Computed values

| Formula | Space group | Case | Method | Remark | Result |
|---|---|---|---|---|---|
| low-density amorphous InGaZnO₄ (5.24 g/cm³) | - | In atom (bonded to 5 O; 3.89 Å from the defect) at interstitial H (charge -1; as H on metal; nearest metals Ga at 1.6 Å, Ga at 2.5 Å, In at 2.7 Å, Ga at 3.2 Å and Ga at 3.8 Å) | r2SCAN | not checked against measurements; a learned potential made the glass; usually not the lowest form at this charge; without the cell's charged background, about 0.2 eV higher per unit of positive charge; with the core hole its sign may differ | initial-state In 1s core-level binding energy shift relative to the In average in the defect-free film 0.20 eV; defect-induced initial-state shift in the In 1s binding energy of the same atom -0.07 eV |
| titanium silicide TiSi₂ | Fddd, #70 | point defect La_Ti, chemical potentials bounded by the elemental phases or spontaneous vacancy formation, competing compounds not considered | RPBE on r2SCAN geometries | not checked against measurements | E_sol(La), Ti-rich, μ_La = E_bulk(La) 4.27 eV; E_sol(La), Si-rich, μ_La = E_bulk(La) 2.72 eV |
| N(CH₃)₂* + SiCl₃* formation from SiCl₃N(CH₃)₂* on the (210) plane of TiSi with a terminating Si layer (unit cell edges b < c < a) | - | - | harmonic transition-state theory on rev-vdW-DF2 | this method missed its lab check on barriers; only an estimate, as no saddle converged | log10 of the forward rate constant in s⁻¹ at 200 °C 2.4; log10 of the forward rate constant in s⁻¹ at 300 °C 4.0; log10 of the forward rate constant in s⁻¹ at 400 °C 5.2; log10 of the reverse rate constant in s⁻¹ at 300 °C, per site at unit coverages -4.3; common logarithm of the reaction probability per molecule striking the surface from the gas at 300 °C -6.1 |
| SiF3N(CH3)2 adsorbed on Si-terminated MnP-type RhSi(011) (axes b < a < c) | - | - | detailed balance with unit sticking on optB88-vdW//rev-vdW-DF2 | the same calculation in rev-vdW-DF2 missed its lab check on binding energies | log10 of the rate constant for desorption in s⁻¹ at 200 °C 8.7; log10 of the rate constant for desorption in s⁻¹ at 300 °C 10.3; log10 of the rate constant for desorption in s⁻¹ at 400 °C 11.4 |
| the reaction Al(CH2CHCH2)(CH3)2* → Al(CH3)2* + CH2CHCH2* on Al/Ni-terminated NiAl(110) | - | - | r2SCAN+rVV10//rev-vdW-DF2 | this method puts whole depositions too far uphill | ΔE of reaction with adsorbates at infinite separation -0.12 eV |
| W(110), with half a layer of O in threefold hollows (2×1) | - | etch step *W + *OH + HF(g) → *W-F + H2O(g) (HF turning OH into H2O; once the site has reacted with 1 HF), 1.13 nm² cell | transition-state theory on rev-vdW-DF2//r2SCAN+rVV10 | not checked against measurements; the products lie above the transition state | log10 of the rate per vacant site in s⁻¹ for barrier crossing from the gas phase, 1 Torr and 25 °C 4.2; log10 of the rate per vacant site in s⁻¹ for barrier crossing from the gas phase, 1 Torr and 250 °C 3.7; log10 of the rate per vacant site in s⁻¹ for barrier crossing from the gas phase, 1 Torr and 600 °C 3.5; log10 k (k in s⁻¹) at 25 °C, starting from the adsorbed state 5.6; log10 k (k in s⁻¹) at 250 °C, starting from the adsorbed state 8.8; log10 k (k in s⁻¹) at 600 °C, starting from the adsorbed state 10.6 |
| gas-phase reaction Sn(NMe2)4 + H2S → Sn(NMe2)3(SH) + HNMe2 | - | - | ωB97M-V//PBE0-D3(BJ) | not checked against measurements | heat of reaction at 298 K (ΔH, negative if exothermic) -60.8 kJ/mol; Gibbs free energy of reaction at 298 K and 1 bar -74 kJ/mol; Gibbs free energy of reaction at 500 K and 1 bar -83 kJ/mol; Gibbs free energy of reaction at 700 K and 1 bar -92 kJ/mol |
| wurtzite ZnO | - | point defect N_O, total spin moment of 2 μB in the +3 charge state and 1 μB in the +2 charge state | r2SCAN | one charge is never the lowest (negative U); one charge would lose its carrier to a band; such values missed their lab check | ħΩ (charge +3, +3/+2 configuration coordinate) 24 meV; E(q = +2, Req of q = +3) − E(q = +2, Req of q = +2) 1.12 eV; SHR in charge state +2, from the geometry of charge state +3 38; ħΩ (charge +2, +3/+2 configuration coordinate) 26 meV |
| Co | Fm3̄m, #225 | free-standing (110) slab, 0.49 nm thick,, 4 monolayers, 300 K, transport along [11̄0] | RPBE on rescaled PBEsol geometries | not checked against measurements | width-normalized ballistic conductance 9.18 G₀/nm; G_ballistic/A 1.42 ×10¹⁵ S/m²; ballistic conductance per unit area relative to bulk 0.888; bulk-normalized conductivity (CRTA, same τ as bulk) 0.879; majority-spin ballistic conductance fraction G_maj/(G_maj + G_min) 42 % |
| EtOH adsorbed on bare GaN(10-10) | - | molecular adsorption, coverage 1.01 nm⁻² | HSE06-D3//r2SCAN+rVV10 | not checked against measurements; at best metastable, as a reacted form is lower in r2SCAN+rVV10 | adsorption energy (negative if bound) -1.71 eV |
| amorphous SiO2 with 4.1 OH per nm² | - | Cl atom (bonded to Si; accepting an H bond from O; one of 2 alike) of intact adsorbed SiCl2, coverage 0.69 per nm² | PBEsol ΔSCF on r2SCAN+rVV10 geometries | its lab check passed, but had no case like this; one small patch, and a learned potential made the glass; the surface is metastable, as it has a lower form; at best metastable, as a reacted form is lower | Cl 2p3/2 binding energy (referenced to the vacuum level of the adsorbate-free surface, calibrated to one measured line) 204.84 eV |
| 4H-SiC(0001), with one H on each top Si atom | - | - | HSE06+D3(BJ)//r2SCAN+rVV10 | a thin slab's edges, which may be those of its other face | valence band maximum relative to the vacuum level -6.49 eV; conduction band minimum relative to the vacuum level -3.07 eV |
| gaseous ZnEt(SMe) | - | name: ethyl(methanethiolato)zinc | ωB97X-D3(BJ) | - | zero-point energy correction 2.833 eV |
| symmetric Σ11 coincidence site lattice boundary with boundary plane (113) and tilt axis [11̄0] in face-centred cubic silver | - | - | RPBE | the same calculation in r2SCAN missed its lab check; sensitive to the k-points | grain boundary energy per unit area 0.145 J/m2 |
| fluorinated bixbyite In₂O₃(111) surface with 3.4 bridging F/nm² | - | etch step *InF + *O + HF(g) + H2O(g) → *InF-F + *O-H + H2O(g) (HF splitting its H-F bond over InF and O, with H2O as the proton's relay), at a site with one In that starts bonded to O at 2.15, O at 2.16, O at 2.20, O at 2.25, O at 2.27 and F at 2.28 Å, 1.78 nm² cell | HSE06-D3(BJ)//r2SCAN+rVV10 | not checked against measurements | E(slab with both reactants co-adsorbed) − E(slab) − ΣE(isolated molecules) -2.15 eV |
| a-Si₃N₄ with an areal density of 4.3 per nm² for NH₂ and 4.3 per nm² for NH | - | tetrakis(dimethylamido)hafnium adsorbed on a full inhibitor layer of HCOOH (bound by HCOOH + NH2* → CHO2* + NH3; 4.3 per nm²), less one molecule per cell,, cell footprint 1.16 nm² | transition-state theory on ωB97M-V//r2SCAN+rVV10 | not checked against measurements; one patch of a glass that a learned potential made; the slab has a lower form; with estimated vibrations | activation energy of non-dissociative desorption at 250 °C (Arrhenius) 1.17 eV; log10 of the first-order rate constant for molecular desorption in s⁻¹ at 150 °C 8.8; log10 of the first-order rate constant for molecular desorption in s⁻¹ at 250 °C 11.5 |
| gas-phase reaction SnF(OH)3 → Sn(OH)3 + F | - | - | CCSD(T)//PBE0-D3(BJ) | - | bond-breaking enthalpy at 298 K 474.4 kJ/mol |
| gas-phase dissociation P(iPr)Cl2 → P(iPr)Cl + Cl | - | - | B2GP-PLYP-D3(BJ)//ωB97X-D3(BJ) | not checked against measurements | energy required to break the bond at T = 0 K 3.39 eV |
| perovskite PbTiO3 | - | (001) film at -2% biaxial strain, space group P4mm, pseudocubic axes a ≤ b, single domain at 0 K and fixed strain | LDA | the same calculation in r2SCAN+rVV10 missed its lab check; the cell is polar, so this may be a frozen ferroelectric's response | mean static dielectric constant ε0 99.8; out-of-plane static dielectric constant 30.1; εs along a 135; b-axis static dielectric constant 135; zero-frequency relative permittivity for E ∥ c 30.1 |
| the aqueous cleavage of the Si-N bond of Si(NHSiH3)2F-NHSiH3 (a cluster model of silicon nitride) by F⁻ with NH4⁺ | - | 3 further explicit waters, etchant at 1 mol/L, its parts already together, associative path | ωB97M-V/SMD//B3LYP-D4 | this method missed its lab check; the change with temperature is unreliable; ωB97M-V's Si-N barriers are far below those from measured etch rates | Gibbs free energy barrier at 80 °C (largest rise from the reactants or any preceding minimum) 53.9 kJ/mol; log10 of the reaction rate per bond in 1/s from the Eyring equation at 80 °C with the preassociated etchant complex at 1 M 4.9 |
| SiH adsorbed on Ru(10-11) | - | - | RPBE//rev-vdW-DF2 | the same calculation in rev-vdW-DF2 missed its lab check | formation energy w.r.t. SiH₄(g) + H₂(g) -1.97 eV |
| gaseous Nb(SiH3)Cl4⁻ | - | doublet, anion of: tetrachloro(silyl)niobium | ωB97X-D3(BJ) | - | maximum bond angle θ(Cl-Nb-Si) 112 degrees |
| orthorhombic Pca2₁ HfO₂ | - | (101) thin film under -2% epitaxial strain, equal biaxial, single-domain, Cartesian 1 along the longest lattice vector, 3 along +P with fluorite as the zero of polarization | LDA | not checked against measurements | stiffness matrix element C44 102 GPa; stiffness matrix element C55 111 GPa; stiffness matrix element C66 157 GPa |
| O2 adsorbed on bare NiSi(010), in the setting Pnma, whose b is the shortest axis | - | coverage 0.89 per nm², intact | r2SCAN+rVV10 | the thin slab distorts; the surface is metastable, as it has a lower form; at best metastable, as a reacted form is lower in r2SCAN+rVV10 | net atoms-in-molecules (Bader) charge on the adsorbate -1.68 e; change in work function on adsorption (ΔΦ) 0.44 eV; absolute Hirshfeld spin moment of the adsorbate 0.00 Bohr magnetons |
| the reaction MoO2Cl2(g) + 5/3 Si3H8(g) → MoSi2(s) + SiCl2(g) + 2 SiO(g) + 20/3 H2(g) | - | - | r2SCAN+rVV10//rev-vdW-DF2 | this method missed its lab check, putting depositions too far uphill | electronic energy of reaction 1.76 eV; reaction free energy at 200 °C with each gas at 1 bar -2.33 eV; reaction free energy at 300 °C with each gas at 1 bar -3.09 eV; reaction free energy at 400 °C with each gas at 1 bar -3.87 eV |
| negative-ion formation pathway Cr(OH) + e⁻ → OH⁻ + Cr in the gas phase | - | - | B2GP-PLYP-D3(BJ)//ωB97X-D3(BJ) | not checked against measurements | thermodynamic threshold energy at 0 K 1.81 eV |
| Co-Al compound CoAl | Pm3̄m, #221 | freestanding 1.27-nm-diameter nanowire oriented along the [100] direction, 32 atoms/cell, cell formula Al₁₆Co₁₆ | PBEsol | - | fractional coordination loss 1 − ⟨Z⟩/Z_bulk of the ideal cut (neighbors within 2.93 Å) 19 %; share of atoms with fewer nearest neighbours than in the bulk (ideal cut) 62 % |
| 180° domain wall on the (112̄0) plane in wurtzite Al₀.₈₃₃Y₀.₁₆₇N | - | armchair inversion domain boundary, single random configuration of 240 sites | r2SCAN on r2SCAN+rVV10 geometries | not checked against measurements | domain-wall energy 236 mJ/m²; average domain wall migration barrier per unit area for a one-step advance of a flat wall 243 mJ/m² |
| chlorine incorporated in place of oxygen in an amorphous In-Ga-O network (In-to-Ga ratio of 2 to 1) | - | EF = CBM, chemical-potential references ½Cl₂, ½O₂ | HSE06 (relaxed in HSE06) | a learned potential made the glass; not checked against measurements; some sites trap no further electrons; some of its traps are shallow in r2SCAN, and may ionise in a larger cell | std. dev. of formation energy over sites, q = -1 0.57 eV |
| yttrium nickel carbide YNiC₂ | Amm2, #38 | structure optimized with r2SCAN, axes chosen so that c > b > a | r2SCAN + SOC + Boltzmann transport with a constant mean free path | not checked against measurements; the lattice has imaginary phonons at 295 K in one or more functionals | transverse orbital magnetoresistance Δρ/ρ at Bλ = 100 T nm (averaged over three axes) 0.48 %; transverse orbital magnetoresistance Δρ/ρ at Bλ = 1000 T nm (averaged over three axes) 22 %; longitudinal orbital MR (three-axis average, field × mean free path = 100 T nm) 0.19 %; longitudinal orbital MR (three-axis average, field × mean free path = 1000 T nm) 11 % |
| gas-phase electron-impact dissociative ionization e + MnBr₂ → MnBr⁺ + Br + 2e | - | - | PBE0-D3(BJ)//ωB97X-D3(BJ) | not checked against measurements | thermodynamic threshold energy at 0 K 11.66 eV |
| freestanding (110)-oriented tetragonal ZrO₂ (P42/nmc) thin film with a thickness of 6 cation layers | - | indices based on a 3.6 × 3.6 × 5.2 Å unit cell, -3% in-plane biaxial strain, no adsorbates | r2SCAN+rVV10 | not checked against measurements | in-plane stress along the 4.93 Å cell edge in the bulk crystal at the same strain (tensile positive) -17.39 GPa; bulk stress σyy at the same strain (y in-plane and perpendicular to the 4.93 Å cell edge, tension positive) -13.60 GPa; bulk shear stress magnitude τ at the same strain (in-plane, along the 4.93 Å cell edge) 0.00 GPa |